With optB88-vdW, we obtain for the Zn3S2Te(11-20) surface (space group P3m1) (t_film = 7.9 Å) (remark: doubtful: it includes the strain energy of another functional's geometry) a surface energy γ of 0.4 J/m^2.

With DD-RSH-CAM, we obtain for LaYGa2O6 (lanthanum yttrium gallium oxide) (space group R32) a theoretical bandgap energy of 7.0 eV.

With r²SCAN+SOC, we obtain for the intermetallic PtAu4(101) surface (space group I4/m) (t_film = 10.3 Å) a WF of 5.2 eV.

With r²SCAN+rVV10, we obtain for ZrTiN (space group C2/m) a density of electronic states g(E) within roughly 0.2 eV on either side of the Fermi level of 0.764 states/eV per atom.

Calculations on S_{P} (8-fold site) in La2Cu2P3 (lanthanum copper phosphide) (space group P-1) (1 of 12 replaced) with r²SCAN yield a unit-cell parameter a of 4.029 Å, a lattice parameter b of 7.834 Å, a c-axis lattice parameter of 9.754 Å, an average distance from the dopant site to its 2 nearest neighbors of 2.695 Å and a ΔV_atom/V_atom of 1.958 %.

With r²SCAN, we obtain for BeHg2S3 (beryllium mercury sulfide) (space group Cmc21) a cell volume per atom of 21 Å3/atom.

With r²SCAN+SOC, we obtain for the intermetallic CaAu4Ag2(101) surface (space group I4/mmm) (t_film = 4.3 Å) a WF of 4.9 eV.

Calculations on neutral V_{Zn} (site 3 of 8) in Zn8S5SeTe2 (space group P3m1) (48-atom supercell, referenced to the pure elements) with GGA-PBEsol yield a defect formation enthalpy ΔHf of 2.8 eV.

Calculations on a (010)-oriented surface of SrCuCo2F8 (strontium copper cobalt fluoride) (space group Cmmm) (t_film = 10.8 Å) with HISS yield a conduction band minimum below the vacuum level of 4.4 eV.

Calculations on a (11-20)-oriented surface of Cd2HgO3 (cadmium mercury oxide) (space group R-3m) (t_film = 5.1 Å) with HISS+SOC yield an ionization potential (IP) of 6.3 eV.

Calculations on La_{Sr} in Sr2PdCuAs2 (strontium palladium copper arsenide) (space group P-6m2) (1 of 8 replaced) with r²SCAN+rVV10 (remark: doubtful) yield a substitution energy E_sub of -0.8 eV.

Calculations on Cr_{Mn} in LiMnO4 (lithium manganese oxide) (space group Cmcm) (25% Cr doping) with r²SCAN yield a total spin magnetic moment of the cell of 1 Bohr magnetons and a largest single-site spin moment (m_max) of 0.479 Bohr magnetons.